Task: estimate the r2SCAN meta-GGA result for LaRuGe in #62.
Answer: G-modulus 43 GPa and Young's modulus E 114 GPa

Q: What does r2SCAN+U give for Ba4Cu3O7 in I-43m?
A: The G-modulus is 41 GPa and the Young's modulus E is 107 GPa.

Q: What does r2SCAN+rVV10 give for Na$_2$ZnSiSe$_3$S in #7?
A: The G-modulus is 13 GPa and the Young's modulus E is 33 GPa.

Q: What does r2SCAN+rVV10 give for InGa3Te4 in P2/m?
A: The G-modulus is 12 GPa and the Young's modulus E is 32 GPa.